[r2SCAN+rVV10] clean Si-Co-Si trilayer-terminated CoSi2(111), surface Si atom (bonded to 3 Co, and to N and Si of the adsorbate; 0.2 Å above the adsorbate-free surface's top heavy atom) beside reacted SiH3(NiPr2) (split into C6H16NSi (on Co and Si) and H (on Co and Si)), adsorbate coverage of 0.91 per nm² (remark: other products may be lower): distance from Si to its nearest bonded Co neighbour = 2.26 Å, longest Si–Co bond = 2.33 Å, Si(surface)-N(adsorbate) bond distance = 2.17 Å, surface–adsorbate Si–Si bond distance = 2.59 Å